| Formula | Space group | System | Method | Mean electron mass [electron masses] | experiment |
|---|---|---|---|---|---|
| SiO2 | P6222 | +0.75% biaxial strain in the (10-10) plane | GGA-PBE | 0.52 | SiO2 (amorphous): electron mass = 0.5 m_e (film, tunnelling effective mass, thermally grown thin oxide, Fowler-Nordheim tunnelling) |
| rock-salt RbBr | Fm-3m | at 4 GPa | revTPSS | 0.36 | - |